A 2D slab of monoclinic Ta2W2S7Se (Cm) (1 monolayer) was studied in rVV10 (remark: doubtful), where its E_vac − E_VBM equals 5.85 eV.